Simulation summary

B3LYP predicts that B19 TiPd [Pmma] (remark: in its own antiferromagnetic order) has a magnetic moment of 0.00 μB per atom.